formula	case	method	remark	result
bimolecular gas-phase abstraction step H + TaF5 → TaF4 + HF	-	ωB97X-D3(BJ)	-	Ta-F distance (reacting bond in the first reactant) 1.85 Å; Ta-F Mayer bond order (reacting bond in the first reactant) 1.07; Hirshfeld charge on the Ta in the first reactant 1.04 e
gaseous TaF2	name: tantalum difluoride	ωB97X-D3(BJ)	a ground state's spin is unsure	Ta-F distance (center to ligand) 1.890 Å; F-Ta-F angle 180 degrees
vapor-phase ligand metathesis of TaF5 with Al(CH3)2Cl giving TaClF4 and Al(CH3)2F	-	ωB97X-D3(BJ)	-	Ta-F distance (reacting bond in the first reactant) 1.85 Å; Ta-F Mayer bond order (reacting bond in the first reactant) 1.07; Hirshfeld charge on the Ta in the first reactant 1.04 e; Al-Cl distance (reacting bond in the second reactant) 2.11 Å; Al-Cl Mayer bond order (reacting bond in the second reactant) 1.14; Hirshfeld charge on the Al in the second reactant 0.58 e